Calculated properties

## HfZrO4 (Pc), Sc on Hf's site, net spin 1 μB at charge 0 and 0 μB at charge -1
r2SCAN meta-GGA results
remark: the same atoms are lower as another defect; the host itself traps this carrier about as well; this method missed its lab check
transition level above valence band (0/-1): 0.10 eV
transition level below conduction band (0/-1): 4.37 eV

## diamond cubic Si (Fd-3m), S on Si's site next to interstitial O, net spin 1 μB at charge +1 and 0 μB at charge 0, in a metastable form at charge 0
HISS results
remark: this method missed its lab check
transition level above valence band (+1/0): 1.36 eV
transition level below conduction band (+1/0): 0.07 eV

## HfSiO4 (I41/amd), Pb on Si's site
DD-RSH-CAM results
remark: spin-orbit coupling matters here, and is left out; the carriers may be the host's own; a charge may not be stable
transition level above valence band (+4/+3): 1.47 eV
transition level below conduction band (+4/+3): 7.42 eV

## B1 magnesium oxide, Mg-site Pb, total spin moment of 1 μB in the +1 charge state and 0 μB in the 0 charge state
DD-r2SCAN results
transition level above valence band (+1/0): 4.21 eV
transition level below conduction band (+1/0): 4.41 eV

## bixbyite dysprosium oxide, Cr interstitial
HSE06 hybrid DFT results
remark: a lower state may be missing; less sure for a partly filled d or f shell; the host's gap may be too narrow; this method missed its lab check
transition level above valence band (+4/+3): 0.38 eV
transition level below conduction band (+4/+3): 5.08 eV
transition level above valence band (+3/+2): 2.86 eV
transition level below conduction band (+3/+2): 2.60 eV
transition level above valence band (+2/+1): 4.13 eV
transition level below conduction band (+2/+1): 1.34 eV

## Ge4Se3S (P-1), interstitial Mg, an ordered alloy
r2SCAN+rVV10 with HSE06 band edges results
remark: a lower state may be missing; the guest may have taken a host atom's site
transition level above valence band (+2/0): 0.78 eV
transition level below conduction band (+2/0): 0.68 eV

## bixbyite indium oxide (Ia-3, no. 206), Zn-Mg pair (Zn<sub>In</sub>–Mg<sub>In</sub>), most stable configuration of each charge state
HSE06 hybrid DFT results
remark: the pair may not be bound; its two charges lie on unlike sites or axes; not checked against measurements
transition level above valence band (0/-2): 1.72 eV
pressure coefficient of the transition level's height above the valence band (0/-2): 4 meV/GPa
pressure coefficient of the transition level's depth below the conduction band (0/-2): 33 meV/GPa

## Al8SbAs7 (F-43m), C on As's site, an ordered alloy, on the 24g site with 4 Al neighbours at a mean 2.47 Å
HSE06 + a hydrogenic model with r2SCAN's band mass results
remark: not checked against measurements
transition level above valence band (0/-1): 0.08 eV
transition level below conduction band (0/-1): 1.59 eV

## beta-silicon carbide, Si-site Mg, total spin moment of 1 μB in the -1 charge state and 0 μB in the -2 charge state
HISS results
remark: this method missed its lab check
transition level above valence band (-1/-2): 1.55 eV
transition level below conduction band (-1/-2): 1.21 eV

## diamond-cubic germanium (Fd-3m, no. 227), H-vacancy pair (H<sub>i</sub>–V<sub>Ge</sub>), most stable configuration of each charge state
DD-r2SCAN results
remark: the spin is unsure
transition level above valence band (-1/-2): 0.42 eV
pressure coefficient of the transition level's height above the valence band (-1/-2): -2 meV/GPa
pressure coefficient of the transition level's depth below the conduction band (-1/-2): 50 meV/GPa

## monoclinic zirconia (P2<sub>1</sub>/c, no. 14), N-Ga pair (N<sub>O</sub>–Ga<sub>Zr</sub>), most stable configuration of each charge state
r2SCAN meta-GGA results
remark: not checked against measurements
transition level above valence band (+3/+2): 0.75 eV
pressure coefficient of the transition level's height above the valence band (+3/+2): -16 meV/GPa
pressure coefficient of the transition level's depth below the conduction band (+3/+2): 17 meV/GPa

## ordered Sc<sub>0.125</sub>Al<sub>0.875</sub>N (Cm, no. 8), Al-site Ba, ordered-alloy cell, site 2a, N coordination number 4, mean interatomic distance to these N atoms 1.91 Å
HSE06 hybrid DFT results
remark: a lower state may be missing; the host's gap may be too narrow; not checked against measurements
transition level above valence band (+2/+1): 0.53 eV
transition level below conduction band (+2/+1): 4.82 eV
transition level above valence band (+1/0): 0.86 eV
transition level below conduction band (+1/0): 4.48 eV
transition level above valence band (0/-1): 1.43 eV
transition level below conduction band (0/-1): 3.92 eV

## wurtzite aluminum nitride, vacancy-Hf pair (V<sub>N</sub>–Hf<sub>Al</sub>), most stable configuration of each charge state
DD-r2SCAN results
remark: not checked against measurements
transition level above valence band (+1/0): 3.82 eV
pressure coefficient of the transition level's height above the valence band (+1/0): 3 meV/GPa
pressure coefficient of the transition level's depth below the conduction band (+1/0): 41 meV/GPa

## bixbyite yttrium oxide, N-Ca pair (N<sub>O</sub>–Ca<sub>Y</sub>), most stable configuration of each charge state
DD-r2SCAN results
remark: not checked against measurements
transition level above valence band (+2/+1): 2.74 eV
pressure coefficient of the transition level's height above the valence band (+2/+1): -27 meV/GPa
pressure coefficient of the transition level's depth below the conduction band (+2/+1): 57 meV/GPa

## hexagonal La2O3 (P-3m1), Al on La's site next to Zr on La's site, in its lowest form at each charge
DD-r2SCAN results
remark: not checked against measurements
transition level above valence band (+1/-1): 5.18 eV
pressure coefficient of the transition level's height above the valence band (+1/-1): 8 meV/GPa
pressure coefficient of the transition level's depth below the conduction band (+1/-1): -5 meV/GPa

## ordered Ga<sub>0.875</sub>Al<sub>0.125</sub>As (F-43m, no. 216), As-site Sn, ordered alloy, 16e, Ga×4 at 2.46 Å on average
DD-RSH-CAM results
remark: spin-orbit coupling matters here, and is left out; may be too deep; this method missed its lab check
transition level above valence band (0/-1): 0.50 eV
transition level below conduction band (0/-1): 1.21 eV

## alpha-TeO2 (P41212), interstitial Ag
r2SCAN with HSE06 band edges results
remark: a lower state may be missing; less sure for a partly filled d or f shell; an unsure finite-size correction; the carriers may be the host's own; a charge may not be stable; the host's gap may be too narrow
transition level above valence band (+3/+2): 0.46 eV
transition level below conduction band (+3/+2): 3.71 eV

## rutile germanium dioxide, Ge-site Hg, most stable configuration of each charge state
r2SCAN meta-GGA results
remark: not checked against measurements
transition level above valence band (-1/-2): 1.76 eV
pressure coefficient of the transition level's height above the valence band (-1/-2): 18 meV/GPa
pressure coefficient of the transition level's depth below the conduction band (-1/-2): 33 meV/GPa

## monoclinic hafnium oxide (P2<sub>1</sub>/c, no. 14), Cu-La pair (Cu<sub>i</sub>–La<sub>Hf</sub>), N↑ − N↓ equivalent to 0 μB at q = 0 and 1 μB at q = -1, higher-lying local minimum at q = 0
HISS results
remark: one charge is never the lowest (negative U); this method missed its lab check
transition level above valence band (0/-1): 5.93 eV
transition level below conduction band (0/-1): 0.65 eV

## zincblende gallium phosphide (F-43m, no. 216), Ga-site Sb, most stable configuration of each charge state
HSE06 hybrid DFT results
remark: not checked against measurements
transition level above valence band (+2/+1): 1.06 eV
pressure coefficient of the transition level's height above the valence band (+2/+1): 13 meV/GPa
pressure coefficient of the transition level's depth below the conduction band (+2/+1): -33 meV/GPa

## 1T-HfS2 (P-3m1), K on Hf's site
DD-RSH-CAM results
transition level above valence band (+1/-1): 0.87 eV
transition level below conduction band (+1/-1): 1.19 eV

## beta-silicon nitride (P6<sub>3</sub>/m, no. 176), vacancy-Hf pair (V<sub>N</sub>–Hf<sub>Si</sub>), most stable configuration of each charge state
HSE06 hybrid DFT results
remark: not checked against measurements
transition level above valence band (+1/0): 2.15 eV
pressure coefficient of the transition level's height above the valence band (+1/0): 9 meV/GPa
pressure coefficient of the transition level's depth below the conduction band (+1/0): 5 meV/GPa

## As on Ga's site in free-standing monolayer GaS
HSE06 hybrid DFT results
remark: such values missed their lab check
transition level above valence band (0/-1): 2.61 eV
transition level below conduction band (0/-1): 0.63 eV
transition level relative to the vacuum level (0/-1): -4.17 eV

## zincblende zinc sulfide, Zn-site K
r2SCAN with HSE06 band edges + a polaron self-interaction correction results
remark: may be too deep; a charge may not be stable; the host's gap may be too narrow; this method missed its lab check
transition level above valence band (0/-1): 0.84 eV
transition level below conduction band (0/-1): 2.53 eV

## Al<sub>7</sub>BN<sub>8</sub> (Cm, no. 8), Al-site Cr, ordered compound, not a random alloy, Wyckoff site 4b, 4 × N at d<sub>avg</sub> = 1.90 Å
HSE06 hybrid DFT results
remark: less sure for a partly filled d or f shell; the host's gap may be too narrow; this method missed its lab check
transition level above valence band (-1/-2): 4.48 eV
transition level below conduction band (-1/-2): 0.57 eV

## stibnite (antimony trisulfide), S-site F, Wyckoff 4c, CN = 3 (Sb), d<sub>avg</sub> = 2.75 Å
DD-RSH-CAM results
remark: this method missed its lab check
transition level above valence band (+1/-1): 1.41 eV
transition level below conduction band (+1/-1): 0.40 eV

## ZB indium phosphide, vacancy-N pair (V<sub>P</sub>–N<sub>P</sub>), most stable configuration of each charge state
r2SCAN meta-GGA results
transition level above valence band (+1/-1): 0.71 eV
pressure coefficient of the transition level's height above the valence band (+1/-1): -49 meV/GPa
pressure coefficient of the transition level's depth below the conduction band (+1/-1): 135 meV/GPa

## ferroelectric LiTaO3 (R3c), Se on O's site
r2SCAN with HSE06 band edges results
remark: the host's gap is unsure
transition level above valence band (+4/+2): 2.29 eV
transition level below conduction band (+4/+2): 3.15 eV
transition level above valence band (+2/0): 2.85 eV
transition level below conduction band (+2/0): 2.59 eV

## Si on Ga's site in free-standing monolayer GaTe
rev-vdW-DF2 results
remark: such values missed their lab check
transition level above valence band (+1/0): 1.04 eV
transition level below conduction band (+1/0): 0.41 eV
transition level relative to the vacuum level (+1/0): -4.46 eV
transition level above valence band (0/-1): 1.60 eV
transition level below conduction band (0/-1): -0.15 eV
transition level relative to the vacuum level (0/-1): -3.90 eV

## Al<sub>3</sub>YN<sub>4</sub> (Cm, no. 8), Y-site Au, ordered alloy
G₀W₀@r2SCAN + r2SCAN relaxation energies results
remark: spin-orbit coupling matters here, and is left out; less sure for a partly filled d or f shell; the host's gap may be too narrow; not converged with the cell's size; not checked against measurements
transition level above valence band (-1/-2): 2.46 eV

## cubic cadmium telluride, Cd-site Co
r2SCAN+rVV10 with HSE06 band edges results
remark: spin-orbit coupling matters here, and is left out; less sure for a partly filled d or f shell; a charge may not be stable; this method missed its lab check
transition level above valence band (0/-1): 1.46 eV
transition level below conduction band (0/-1): 0.11 eV

## BN (boron nitride) (F-43m, no. 216), B-site Fe, total spin moment of 5 μB in the 0 charge state and 4 μB in the -1 charge state
r2SCAN meta-GGA results
remark: this method missed its lab check
transition level above valence band (0/-1): 2.85 eV
transition level below conduction band (0/-1): 2.15 eV